Computed values

crystal & symmetry & functional & DOS within ~0.4 eV of E$_{F}$ [states/eV per atom] \\
\hline
BaCaN4 & C2 & HSE06 & 0.364 \\